According to PBEsol, SrCaO4 (C2) (under biaxial strain of -3% in the (001) plane) has a strain energy of 12.46 meV/atom and a mean in-plane stress σ∥ (positive = tensile) of -4.745 GPa.

At the r2SCAN level, M-YTaO4 (ε_[100] = +2%, uniaxial) shows a strain energy of 2.674 meV/atom and a σ (uniaxial, tension positive) of 3.307 GPa.

At the rVV10 level, cinnabar (HgS) (P3221) (under biaxial strain of -0.8% in the (11-20) plane) shows a strain energy of 0.530 meV/atom and a mean in-plane stress σ∥ (positive = tensile) of -0.427 GPa.

At the bond-order (force field) level, wurtzite ZnTe (P63mc) (shear strain of +3.38% between the [1-100] and [11-20] directions) shows a strain energy of 2.039 meV/atom and a shear stress component of 0.698 GPa.

According to SevenNet-l3i5 (machine-learned potential), Pb2AlTaO6 (Fm-3m) (under biaxial strain of -2% in the (001) plane) has a strain energy of 8.612 meV/atom and a mean in-plane stress σ∥ (positive = tensile) of -5.725 GPa.

At the PBEsol level, PtPd3Mn4 (I4/mmm) (ε_[100] = -3.6%, uniaxial) (remark: doubtful) shows a strain energy of 8.654 meV/atom.

At the PET-OMAD-S (machine-learned potential) level, ScBiO3 (Cc) (+1.5% biaxial strain in the (001) plane) shows a strain energy of 2.547 meV/atom and a mean in-plane stress σ∥ (positive = tensile) of 1.953 GPa.

According to PBEsol, ScCu2GaO4 (P-3m1) (+1.5% biaxial strain in the (0001) plane) has a strain energy of 3.547 meV/atom and a mean in-plane stress σ∥ (positive = tensile) of 3.439 GPa.

According to PET-OMat-S (machine-learned potential), Mn2AlB2 MAB phase (Cmmm) (ε_[100] = -2%, uniaxial) has a strain energy of 4.578 meV/atom and a σ (uniaxial, tension positive) of -8.201 GPa.

At the PET-OMAD-S (machine-learned potential) level, BaAs3 (C2/m) (under biaxial strain of +0.8% in the (001) plane) shows a strain energy of 0.734 meV/atom and a mean in-plane stress σ∥ (positive = tensile) of 0.552 GPa.

According to r2SCAN, Al2B2P3As (P3m1) (shear strain of +1.5% between the [0001] and [11-20] directions) has a strain energy of 0.577 meV/atom and a shear stress component of 0.746 GPa.

According to MACE-MPA-0 (machine-learned potential), PtNiSi (P3m1) (ε_[1-100] = +1.2%, uniaxial) has a strain energy of 0.817 meV/atom and a σ (uniaxial, tension positive) of 1.569 GPa.

At the r2SCAN+rVV10 level, CuAlSe2 (P42/m) (under biaxial strain of +2.25% in the (001) plane) shows a strain energy of 2.778 meV/atom and a mean in-plane stress σ∥ (positive = tensile) of 0.726 GPa.

According to PET-OMat-S (machine-learned potential), hexagonal MoP (under biaxial strain of +1% in the (11-20) plane) has a strain energy of 4.546 meV/atom and a mean in-plane stress σ∥ (positive = tensile) of 4.841 GPa.

At the GFN1-xTB (tight binding) level, open-framework Si (Si24) (Cmcm) (under biaxial strain of +0.5% in the (010) plane) shows a strain energy of 0.497 meV/atom and a mean in-plane stress σ∥ (positive = tensile) of 0.662 GPa.

According to PET-MAD-S 1.6 (machine-learned potential), NiAs-type AlAs (under biaxial strain of +2.4% in the (0001) plane) has a strain energy of 10.49 meV/atom and a mean in-plane stress σ∥ (positive = tensile) of 3.751 GPa.

At the PBEsol level, Ga2S2Te (Cc) (ε_[100] = -1.5%, uniaxial) shows a strain energy of 0.989 meV/atom and a σ (uniaxial, tension positive) of -0.861 GPa.

At the r2SCAN level, Zn3SSeTe (Cm) (shear strain of +1.12% between the [001] and [010] directions) shows a strain energy of 0.373 meV/atom and a shear stress component of 0.456 GPa.

According to PBEsol, BeCd2ZnS4 (R3m) (ε_[11-20] = +1.2%, uniaxial) has a strain energy of 0.564 meV/atom and a σ (uniaxial, tension positive) of 0.731 GPa.

At the HSE06 level, CuZnAs (P63mc) ((11-20) in-plane biaxial strain of +2.4%, no out-of-plane cell relaxation) shows a strain energy of 9.646 meV/atom and a mean in-plane stress σ∥ (positive = tensile) of 3.341 GPa.

According to r2SCAN, Bi2ScAlO6 (R3) (under biaxial strain of -0.75% in the (0001) plane) has a strain energy of 1.470 meV/atom and a mean in-plane stress σ∥ (positive = tensile) of -2.560 GPa.

According to PET-MAD-S 1.6+D3(BJ) (machine-learned potential), Sc2InGaN4 (Cmmm) (under biaxial strain of +3.6% in the (100) plane) has a strain energy of 39.61 meV/atom and a mean in-plane stress σ∥ (positive = tensile) of 15.00 GPa.

At the PBEsol+U level, Cu2O (Pn-3m) (+3% biaxial strain in the (110) plane, other dimensions held) shows a strain energy of 15.48 meV/atom and a mean in-plane stress σ∥ (positive = tensile) of 6.489 GPa.

According to r2SCAN, HfZrN2O (I4mm) (+1.5% uniaxial strain along [110]) has a strain energy of 2.845 meV/atom and a σ (uniaxial, tension positive) of 3.609 GPa.

According to HSE06, WRh (Pmma) (-1.2% biaxial strain in the (010) plane) (remark: doubtful) has a strain energy of 8.822 meV/atom.

According to r2SCAN+D3(BJ), dehydroxylated pyrophyllite (Al2Si4O11) (P-1) (ε_[010] = +1.5%, uniaxial) has a strain energy of 1.517 meV/atom and a σ (uniaxial, tension positive) of 2.568 GPa.

According to r2SCAN, ScGaAlN3 (P3m1) (-0.5% uniaxial strain along [1-100]) has a strain energy of 0.326 meV/atom and a σ (uniaxial, tension positive) of -2.012 GPa.

At the PBEsol level, cubic spinel Ge3N4 (ε_[001] = -1%, uniaxial) shows a strain energy of 0.883 meV/atom and a σ (uniaxial, tension positive) of -2.834 GPa.

At the LDA level, rhombohedral As2Te3 ((0001) in-plane biaxial strain of +1.6%, no out-of-plane cell relaxation) shows a strain energy of 5.336 meV/atom and a mean in-plane stress σ∥ (positive = tensile) of 1.985 GPa.

According to PBEsol, AgInAt4 (I-4) (under biaxial strain of -0.8% in the (001) plane) has a strain energy of 0.167 meV/atom and a mean in-plane stress σ∥ (positive = tensile) of -0.093 GPa.

According to r2SCAN, zinc-blende MgSe (F-43m) (under biaxial strain of +2% in the (110) plane) has a strain energy of 5.525 meV/atom and a mean in-plane stress σ∥ (positive = tensile) of 1.707 GPa.

At the GFN1-xTB (tight binding) level, In2Ga4AlP7 (Imm2) (+2% uniaxial strain along [100], other dimensions held) shows a strain energy of 3.429 meV/atom and a σ (uniaxial, tension positive) of 2.342 GPa.